Simulation summary

HSE06 hybrid DFT gives the (11-20) RbZnP surface (#194) (4.1 Å film) a surface energy of 0.36 J/m².

r2SCAN meta-GGA gives Ag4Cu2AsPSe8 (#5) a volume per atom of 23.8 Å³ per atom.